Formula	Space group	Functional	Rigidity modulus [GPa]	Young's modulus [GPa]	Poisson's ratio σ	ρ [g/cm3]	Bulk modulus B [GPa]	Universal elastic anisotropy index
As3GaIr4La2	P-4m2, no. 115	r²SCAN	59.5	159	0.34	12	163	0.20
Cu2FeO4Sc	P-3m1, no. 164	r²SCAN+U	49.6	134	0.35	5.01	145	2.8
CoGeMnRu	F-43m, no. 216	r²SCAN	91.8	238	0.30	9.36	196	0.70
Br3NbTe	P2/c, no. 13	r²SCAN+rVV10	7.6	20.0	0.32	5.13	16.7	9.0
BaSnTeO6	P312	r²SCAN	41.3	108	0.31	5.56	86.0	1.2
LaY4Se5	R-3m	r²SCAN	34.9	91.7	0.31	5.97	81.3	4.1
Ca2Pd3Sb2	C2/m, no. 12	r²SCAN	23.3	63.6	0.36	7.01	76.8	1.2
Hf4PS5	C2/m, no. 12	r²SCAN	52.1	129	0.24	7.35	80.1	0.76
Ge4Pd4Tm3	Immm, no. 71	r²SCAN	65.2	167	0.28	10.2	128	0.06
Ti3V3Au2	R32	r²SCAN	85.8	215	0.25	9.19	146	0.12
Mg2MnN4V	Pmn21, no. 31	r²SCAN	46.8	126	0.34	3.72	123	2.1
Ni6PdRh	P4/mmm, no. 123	r²SCAN	99.7	259	0.30	10	213	0.67
MnNi6Zn	P4/mmm, no. 123	r²SCAN	90.0	233	0.30	8.87	192	1.4
K3PdF6	P21/c	r²SCAN	12.4	33.6	0.35	3.28	37.9	0.71
Ca3Ga4Mg2	C2/m, no. 12	r²SCAN	29.4	71.7	0.22	3.44	40.5	0.85
CdCu2In2Se5	Cm, no. 8	r²SCAN+rVV10	20.5	55.4	0.35	5.73	61.8	1.1
AlCuDy	P-62m, no. 189	r²SCAN	44.3	114	0.29	7.45	89.9	0.88
MgHf2Rh4Zn	R-3m	r²SCAN	80.0	210	0.31	11.5	185	0.04
Ga4Zn2Zr3	C2/m, no. 12	r²SCAN	78.2	193	0.23	7.34	119	0.58
Nb6MoIr	Amm2	r²SCAN	78.1	209	0.34	10.3	215	0.50
CoY8Zn2	C2/m, no. 12	r²SCAN	23.3	60.5	0.30	5.10	50.6	1.5
La3Rh2Ge3	Cmcm	r²SCAN	22.7	62.2	0.37	7.58	76.5	0.67
χ-phase Re24Sc5	-	r²SCAN	115	307	0.33	17.1	301	0.33
trivanadium tetrasulfide	P63/m, no. 176	r²SCAN	47.2	111	0.18	3.62	57.4	0.23